Within DFT (PBEsol), the (010) surface of CoNiGeSi (Pmc21) (17.5 Å film) is found to have a work function φ of 4.39 eV. Within DFT (PBEsol), Ba2 S6 Sc2 Sr1 (I4mm, no. 107) is found to have an electron effective mass of 0.92 m0. The (010) surface plane of Hf1 N1 Ti1 (Cmmm, no. 65) (thickness t = 15.0 Å) was studied in DFT (PBE), where its work function φ equals 3.55 eV. The neutral Pd vacancy (V_Pd) in As1 Ni1 Pd1 (P31m, no. 157) (27 atoms/cell) was studied in DFT (PBE), where its average outward movement of the atoms coordinating the defect site equals -0.015 angstrom and its largest host-atom relaxation distance equals 0.186 angstrom. Within DFT (PBEsol), Ga3NPAs (Cm) is found to have a unit-cell edge length a of 12.22 angstrom, a b-axis lattice constant of 3.674 angstrom, a unit-cell edge length c of 5.150 angstrom, a theoretical density of 5.210 g cm⁻³, a mean distance to the closest neighbouring atom of 2.113 angstrom and a cell angle beta (conventional cell) of 114.9 deg. Hf1 Li1 Na1 O6 W1 (R3, no. 146) was studied in PET-OMat-S (machine-learned potential), where its elastic constant C44 equals 86.48 GPa, its largest normal-mode wavenumber at the simulation cell's Brillouin-zone center equals 887.5 cm⁻¹, its Li2HfWO6–Na2HfWO6 mixing energy (R3 endmembers as reference) equals 22.34 meV/atom, its Poisson's ratio (Voigt–Reuss–Hill average) equals 0.213, its longitudinal sound velocity vl (polycrystalline) equals 5.591 km s⁻¹ and its speed of sound (shear waves, polycrystal) equals 3.378 km s⁻¹. Within DFT (PBE), the (111) surface plane of Cu3Au-type HfIr3 (thickness t = 4.5 Å) is found to have a density of electronic states g(E) within roughly 0.2 eV on either side of the Fermi level of 0.780 states/eV per atom. A sheet of In5GaSe6 was studied in DFT (PBEsol), where its conduction band minimum below the vacuum level equals 4.05 eV. Within PBE0@PBE, SiO2 (silica) (P1, no. 1) is found to have a computed maximum gap around the Fermi energy of 8.309 eV and a computed energy separation between the highest filled and lowest empty states of 8.309 eV. Experimentally, SiO2 (amorphous, fused silica) has a band gap of 8.9 eV. The (11-20) surface plane of Ga1 In2 P3 (P3m1, no. 156) (thickness t = 4.1 Å) was studied in PBE+D3, where its valence band maximum below the vacuum level equals 5.38 eV. Within DFT (PBEsol), a neutral Ga vacancy (site 1 of 3) in In2Ga3PAs4 (Cm) (30-atom cell, from the pure elements) is found to have a formation energy E_f of 3.19 eV. Within DFT (PBE), neutral Se on the W site (Se_W) in ordered W0.5Mo0.5Se2 (P-3m1, no. 164) (36-atom supercell, referenced to the pure elements) (remark: doubtful: it includes the strain energy of another functional's geometry) is found to have a formation energy E_f of 4.91 eV.